a-InGaZnO₄ cooled at a rate of 270 × 10¹² K/s, O atom (neighbours Ga at 1.83 Å (which has 4 O), Ga at 1.93 Å (5 O), Ga at 2.08 Å (5 O)), melt-quench model no. 5, without defects
functional: HSE06 ΔSCF on r2SCAN geometries
remark: not checked against measurements; a learned potential made the glass
core-electron binding energy shift ΔCEBE of O 1s from the O mean in the defect-free film: 0.27 eV